compound & case & functional & remark & result \\
\hline
InGaZnO$_{4}$ (amorphous, low density, 5.53 g/cm³) & In atom (bonded to 5 O at 2.06 to 2.22 Å), defect-free quenched configuration #4 & r²SCAN with semicore states & such values missed their lab check, which had only other elements; a learned potential made the glass & quadrupole coupling C_Q of ¹¹⁵In -265 MHz \\
am-In$_{2}$O$_{3}$ & In atom (bonded to 5 O; 3.78 Å from the defect) at an O vacancy holding one H (charge +1; as H on metal; the missing O was bonded to 3 In; nearest metals In at 2.0 Å, In at 2.2 Å, In at 2.5 Å, In at 3.2 Å and In at 3.7 Å) & LAK on r²SCAN geometries & such values missed their lab check, which had only other elements; a learned potential made the glass & quadrupole coupling C_Q of ¹¹⁵In -302 MHz \\
amorphous In-Ga-Zn-O (In:Ga:Zn = 4:1:1) & In atom (bonded to 6 O at 2.11 to 2.49 Å), defect-free quenched configuration #2 & DFT-r2SCAN & such values missed their lab check, which had only other elements; a learned potential made the glass; the sign means little, as η is near 1 & quadrupole coupling C_Q of ¹¹⁵In 157 MHz; field-gradient asymmetry η 0.91 \\
a-In-Zn-O (cation ratio In:Zn = 1:2) & In atom (bonded to 5 O; to 6 O without the defect; 3.33 Å from the defect) at interstitial H (charge -1; as H on metal; nearest metals Zn at 1.6 Å, Zn at 1.8 Å, Zn at 2.3 Å, Zn at 3.1 Å and In at 3.3 Å) & DFT-r2SCAN & such values missed their lab check, which had only other elements; a learned potential made the glass; usually not the lowest form at this charge; includes a lasting rearrangement of the glass & quadrupole coupling C_Q of ¹¹⁵In 88 MHz; field-gradient asymmetry η 0.65 \\
amorphous In-Ga-Zn-O (In:Ga:Zn = 4:2:3) & In atom (bonded to 5 O; 3.03 Å from the defect) at an O vacancy (charge +2; the missing O was bonded to 2 In, 1 Ga and 1 Zn; nearest metals Ga at 2.1 Å, In at 2.4 Å, In at 2.5 Å, Zn at 2.7 Å and In at 3.0 Å) & LAK on r²SCAN geometries & such values missed their lab check, which had only other elements; a learned potential made the glass & quadrupole coupling C_Q of ¹¹⁵In -286 MHz \\
amorphous In-Ga-Zn-O (In:Ga:Zn = 5:1:6) & In atom (bonded to 6 O; 2.70 Å from the defect) at interstitial H (charge -1; as a hydroxyl; nearest metals In at 2.6 Å, In at 2.7 Å, In at 2.7 Å, Zn at 2.8 Å and Ga at 2.9 Å) & LAK on r²SCAN geometries & such values missed their lab check, which had only other elements; a learned potential made the glass; metals trap two of the electrons, and in HSE06 such forms are almost never as stable as charge +1; includes a lasting rearrangement of the glass & quadrupole coupling C_Q of ¹¹⁵In 158 MHz \\
amorphous In-Ga oxide (In:Ga = 1:1) & In atom (bonded to 5 O at 2.03 to 2.27 Å), defect-free, quenched sample 2 & r²SCAN with semicore states & such values missed their lab check, which had only other elements; a learned potential made the glass; the sign means little, as η is near 1 & quadrupole coupling C_Q of ¹¹⁵In 234 MHz \\
amorphous In-Ga-Zn-O (In:Ga:Zn = 10:1:1) & In atom (bonded to 5 O at 2.03 to 2.19 Å), defect-free quenched configuration #3 & LAK on r²SCAN geometries & such values missed their lab check, which had only other elements; a learned potential made the glass & quadrupole coupling C_Q of ¹¹⁵In 267 MHz \\
amorphous In-Ga-Zn oxide (In:Ga:Zn = 2:1:1) & In atom (bonded to 5 O at 2.05 to 2.15 Å), defect-free, quenched sample 5 & HSE06 on r²SCAN geometries & such values missed their lab check, which had only other elements; a learned potential made the glass & quadrupole coupling C_Q of ¹¹⁵In 180 MHz \\
amorphous In-Ga-Zn-O (In:Ga:Zn = 1:2:1) & In atom (bonded to 6 O; 3.46 Å from the defect) at interstitial H (charge +1; as a hydroxyl; nearest metals Zn at 2.5 Å, Zn at 2.5 Å, Zn at 2.5 Å, Ga at 3.2 Å and Ga at 3.2 Å) & DFT-r2SCAN & such values missed their lab check, which had only other elements; a learned potential made the glass & quadrupole coupling C_Q of ¹¹⁵In -205 MHz; field-gradient asymmetry η 0.81 \\
a-In-Zn-O (cation ratio In:Zn = 1:1) & In atom (with a share of the trapped electrons; neighbours O at 2.05, 2.19 and 2.21 Å; nearest metal Zn at 2.64 Å; 4.04 Å from the defect) at interstitial H (charge -1; as a hydroxyl; nearest metals Zn at 2.4 Å, Zn at 2.6 Å, Zn at 2.7 Å, Zn at 2.7 Å and Zn at 2.9 Å) & DFT-r2SCAN & such values missed their lab check, which had only other elements; a learned potential made the glass; it may ionize in a larger cell; metals trap two of the electrons, and in HSE06 such forms are almost never as stable as charge +1; includes a lasting rearrangement of the glass & quadrupole coupling C_Q of ¹¹⁵In -425 MHz; field-gradient asymmetry η 0.48 \\